Compound  System  Functional  Remark  Smallest distance between an sulfur atom and any rhodium atom [Å]  Smallest distance between two S atoms [Å]  Q_Bader of solute S [e]  Grain boundary expansion relative to the clean boundary, measured along the boundary normal [Å]
S-decorated Σ11 (113)[1-10] STGB of FCC Rh  interstitially segregated, 8.35 solute atoms per square nanometre  DFT (r2SCAN)  the solute changed the boundary's structure  2.26  2.69  -0.28  1.00